DFT results

At the ωB97M-V/C-PCM//B3LYP-D4 level, the Si-Si bond oxidation step in aqueous H2SO5 for SiH(OH)-Si on a (100)-like edge of a ten-atom cage cluster cut from bulk Si and terminated with H (3 additional explicit water molecules, 1 M preassociated etchant, stepwise oxidation) (remark: this method missed its lab check; the change with temperature is unreliable) shows a log₁₀(k_TST/s⁻¹) per bond (80 °C, [preassociated etchant] = 1 M) of -6.3 and a log₁₀(k_TST/s⁻¹) per bond (130 °C, [preassociated etchant] = 1 M) of -5.3.
At the r2SCAN-D4/SMD//B3LYP-D4 level, the aqueous-phase hydrolysis of the W-O linkage by water in the WO2(OH)-OWO2OH cluster representing WO3 (model with 4 extra explicit waters, bond hydrolysis in pure water) (remark: this method missed its lab check; the change with temperature is unreliable; the metal has fewer neighbors than in many solids, so may react far more easily than its film; the metal may hold too few waters; ωB97M-V's barriers on metals are below measured ones; forms with a further bridge, which can be much lower, were left out) shows a log10 of the per-bond transition state theory rate in s⁻¹ at 80 °C in pure H2O of 6.0 and a log10 of the per-bond transition state theory rate in s⁻¹ at 160 °C in pure H2O of 7.2.
According to PBE0-D3(BJ)/SMD//B3LYP-D4, HF/H3O⁺ cleavage of the Si–H bond of the silicon model cluster SiH2(SiH3)–H in water (3 additional explicit water molecules, 1 M preassociated etchant, direct pathway without adduct formation) (remark: this method missed its lab check; the change with temperature is unreliable) has a log₁₀(k_TST/s⁻¹) per bond (80 °C, [preassociated etchant] = 1 M) of -2.7.
According to PBE0-D3(BJ)/SMD//B3LYP-D4, Si-C cleavage by H3PO4(aq) in Si(OH)F2-CH2SiH3 (cluster model for SiC or SiCO) (associative pathway, 3 additional explicit waters, etchant concentration 1 mol/L) (remark: this method missed its lab check; the change with temperature is unreliable) has a log10 of the per-bond transition state theory rate in s⁻¹ at 80 °C in 1 M etchant of -12.2 and a log10 of the per-bond transition state theory rate in s⁻¹ at 160 °C in 1 M etchant of -9.6.